Computed values

r2SCAN run on orthorhombic Mo2SiP (space group Imm2) finished: average Bader volume of Mo = 14.7 Å³, average Bader volume of Si = 13.9 Å³, average Bader volume of P = 15.4 Å³
r2SCAN run on Zr4CO (space group Pnc2) finished: PDOS(EF) of zirconium 4d orbitals per eV per atom of Zr = 0.81, PDOS(EF) of carbon 2p orbitals per eV per atom of C = 0.19, PDOS(EF) of oxygen 2p orbitals per eV per atom of O = 0.074
r2SCAN run on cubic Rb2AcNpO6 (space group Fm-3m) finished: average Bader volume of Rb = 24.6 Å³, average Bader volume of Ac = 21.8 Å³, average Bader volume of Np = 13.1 Å³, average Bader volume of O = 16.2 Å³
r2SCAN run on tetragonal Ca2Au3AlGe4 (space group P-4m2) finished: PDOS(EF) of calcium 3d orbitals per eV per atom of Ca = 0.15, PDOS(EF) of gold 5d orbitals per eV per atom of Au = 0.093, PDOS(EF) of aluminum 3p orbitals per eV per atom of Al = 0.053, PDOS(EF) of germanium 4s orbitals per eV per atom of Ge = 0.055, PDOS(EF) of germanium 4p orbitals per eV per atom of Ge = 0.30
r2SCAN run on tetragonal YbNi2B2C (space group I4/mmm) finished: intensity reflection coefficient at 450 nm = 53 %, intensity reflection coefficient at 550 nm = 53 %, intensity reflection coefficient at 633 nm = 56 %, intensity reflection coefficient at 650 nm = 57 %
r²SCAN shifted to the HSE06 gap run on tetragonal LiMgInF6 (space group P4_2nm) finished: RI at 589 nm (polarization ⊥ c) = 1.43, nc(589 nm) = 1.45
r²SCAN+rVV10 shifted to the HSE06 gap run on triclinic CrPSe4 (space group P-1) finished: computed absorption threshold measured from the band-gap energy = 0.18 eV, direct optical absorption onset E_onset at 10 μm⁻¹ = 2.26 eV, α_dir(589 nm) = 4.8 per μm, limiting efficiency of a 0.5-micrometre-thick solar cell based on the direct absorption spectrum = 24.6 %
HSE06 run on monoclinic K2TiOs3O12 (space group C2) finished: computed energy band gap = 0.93 eV